Computed values

formula; case; method; remark; activation energy for diffusion [eV]
one additional B atom incorporated in an amorphous Ti35Al15N50 matrix; in one cell, at the highest saddle of the easiest endless path, with nearby atoms N 1.43, N 1.44, Ti 2.23, Ti 2.33, Ti 2.53 Å away, without zero-point energy; r²SCAN; "not checked against measurements; a site's energy may be too low, if the glass itself settled; a cell of the glass isn't fully settled; the settled glass's own saddles weren't calculated, which makes the barrier unsure; a most stable site has a host atom moved to another place, and a lower one may have been missed; for H in metallic glasses such barriers are mostly above the measured ones; a learned potential made the glass"; 2.95
an extra B atom in amorphous WN; in one cell, at the highest saddle of the easiest endless path, with nearby atoms N 1.43, W 2.11, W 2.43, W 2.55, W 2.59, W 2.69 Å away, without zero-point energy; r²SCAN; "not checked against measurements; a most stable site has a host atom moved to another place, and a lower one may have been missed; one hop may have a higher saddle; an unconverged hop may be higher; for H in metallic glasses such barriers are mostly above the measured ones; a learned potential made the glass"; 3.65
one additional Cl atom incorporated in an amorphous Ta4N matrix; zero-point energy omitted, average of the model structures; RPBE on rescaled r2SCAN geometries; "not checked against measurements; a most stable site has a host atom moved to another place, and a lower one may have been missed; for H in metallic glasses such barriers are mostly above the measured ones; a learned potential made the glass"; 2.72
an extra Cl atom in amorphous W2C; in one cell, at the highest saddle of the easiest endless path, with nearby atoms W 2.26, W 2.32, W 2.36, W 2.43, C 2.58 Å away, without zero-point energy; PBEsol on rescaled r2SCAN geometries; "not checked against measurements; the glass itself settled at a saddle, which makes this unsure; a most stable site has a host atom moved to another place, and a lower one may have been missed; for H in metallic glasses such barriers are mostly above the measured ones; a learned potential made the glass"; 3.60
one additional Br atom incorporated in an amorphous W2N matrix; in one cell, at the highest saddle of the easiest endless path, with nearby atoms W 2.37, W 2.38, W 2.43, N 2.46, N 2.50, W 2.92, W 3.00 Å away, without zero-point energy; PBEsol on rescaled r2SCAN geometries; "not checked against measurements; a site's energy may be too low, if the glass itself settled; the glass itself settled at a saddle, which makes this unsure; a most stable site has a host atom moved to another place, and a lower one may have been missed; an unconverged hop may be higher; for H in metallic glasses such barriers are mostly above the measured ones; a learned potential made the glass"; 4.22
one additional Cl atom incorporated in an amorphous TiSi matrix; zero-point energy omitted, average of the model structures; RPBE on rescaled r2SCAN geometries; "not checked against measurements; a site's energy may be too low, if the glass itself settled; a most stable site has a host atom moved to another place, and a lower one may have been missed; one hop may have a higher saddle; a saddle's energy may be too low, if the glass itself settled; an unconverged hop may be higher; for H in metallic glasses such barriers are mostly above the measured ones; a learned potential made the glass"; 2.43
one additional F atom incorporated in an amorphous Ti42C17N41 matrix; ZPE-uncorrected, 1.99, 2.03 and 2.50 Å from nearby titanium atoms, at the highest TS of one cell's lowest-barrier percolating path; RPBE on rescaled r2SCAN geometries; "not checked against measurements; a site's energy may be too low, if the glass itself settled; a cell of the glass isn't fully settled; the settled glass's own saddles weren't calculated, which makes the barrier unsure; a most stable site has a host atom moved to another place, and a lower one may have been missed; for H in metallic glasses such barriers are mostly above the measured ones; a learned potential made the glass"; 2.82
one additional C atom incorporated in an amorphous Ta75Si25 matrix; zero-point energy omitted, average of the model structures; r²SCAN; "not checked against measurements; the glass itself settled at a site, which makes this unsure; a most stable site has a host atom moved to another place, and a lower one may have been missed; for H in metallic glasses such barriers are mostly above the measured ones; a learned potential made the glass"; 2.62
an extra He atom in amorphous Ti35Si22N43; in one cell, at the highest saddle of the easiest endless path, with nearby atoms Ti 1.93, Ti 2.21, N 2.25 Å away, without zero-point energy; RPBE on rescaled r2SCAN geometries; "not checked against measurements; a lowest site has an imaginary mode, so a lower one may exist; for H in metallic glasses such barriers are mostly above the measured ones; a learned potential made the glass"; 2.50
one additional F atom incorporated in an amorphous Ta4N matrix; zero-point energy omitted, average of the model structures; RPBE on rescaled r2SCAN geometries; "not checked against measurements; a most stable site has a host atom moved to another place, and a lower one may have been missed; for H in metallic glasses such barriers are mostly above the measured ones; a learned potential made the glass"; 2.07
one additional Cl atom incorporated in an amorphous Ir45Ta55 matrix; one supercell, at the highest saddle point of the lowest-barrier percolating path, neighbors Ir 2.27, Ta 2.31, Ta 2.34, Ta 2.40, Ta 2.49, Ta 2.90 Å, no zero-point energy; PBEsol on rescaled r2SCAN geometries; "not checked against measurements; a site's energy may be too low, if the glass itself settled; a most stable site has a host atom moved to another place, and a lower one may have been missed; for H in metallic glasses such barriers are mostly above the measured ones; a learned potential made the glass"; 2.34
an extra He atom in amorphous Ta36Si14N50; in one cell, at the highest saddle of the easiest endless path, with nearby atoms Si 1.85, N 1.93, N 2.03, Si 2.11, Ta 2.63, Ta 2.69 Å away, without zero-point energy; PBEsol on rescaled r2SCAN geometries; "not checked against measurements; the glass itself settled at a site, which makes this unsure; a most stable site has a host atom moved to another place, and a lower one may have been missed; for H in metallic glasses such barriers are mostly above the measured ones; a learned potential made the glass"; 1.75
one additional C atom incorporated in an amorphous Mo2C matrix; one supercell, at the highest saddle point of the lowest-barrier percolating path, neighbors C 1.41, Mo 2.02, Mo 2.11, Mo 2.22, Mo 2.32, Mo 2.46 Å, no zero-point energy; RPBE on rescaled r2SCAN geometries; "not checked against measurements; a most stable site has a host atom moved to another place, and a lower one may have been missed; exchange with the host's own atoms wasn't searched, and may be easier; for H in metallic glasses such barriers are mostly above the measured ones; a learned potential made the glass"; 2.56
one additional F atom incorporated in an amorphous Ru72B28 matrix; in one cell, at the highest saddle of the easiest endless path, with nearby atoms Ru 2.06, Ru 2.08, Ru 2.08, Ru 2.14, Ru 2.60 Å away, without zero-point energy; RPBE on rescaled r2SCAN geometries; "not checked against measurements; a most stable site has a host atom moved to another place, and a lower one may have been missed; for H in metallic glasses such barriers are mostly above the measured ones; a learned potential made the glass"; 1.77
one additional B atom incorporated in an amorphous TaN matrix; zero-point energy omitted, average of the model structures; r²SCAN; "not checked against measurements; the glass itself settled at a site, which makes this unsure; a most stable site has a host atom moved to another place, and a lower one may have been missed; for H in metallic glasses such barriers are mostly above the measured ones; a learned potential made the glass"; 3.38